Calculated properties

orthorhombic Al2HfPd8(010) surface in Immm, No. 71, 10.3 Å thick by PBEsol → surface energy γ 2.08 J m⁻²
orthorhombic As2BeSi in Pmn21, No. 31 by PBEsol → electron band mass 0.32 mₑ
monoclinic Se10Ta4W in Cm, No. 8, 2D form, 1 monolayer by r2SCAN+SOC → density of states within about 0.2 eV of the Fermi energy 0.402 states/eV per atom
orthorhombic Mo2S8TiW in Imm2, No. 44, neutral vacant molybdenum site (Va_Mo), 24-atom cell, chemical potentials of the pure elements by r2SCAN+rVV10 (remark: doubtful: it includes the strain energy of another functional's geometry) → defect formation enthalpy ΔH_f 6.46 eV